Calculated properties

According to r²SCAN, Ti4MoWAl6 [C2/m] has a density of 5.613 g/cm³, a mean distance to the nearest neighbour of 2.702 Å, a lattice constant a of 8.103 Å, a lattice constant b of 8.408 Å, a lattice constant c of 5.859 Å and a β of the conventional cell of 110.2 °.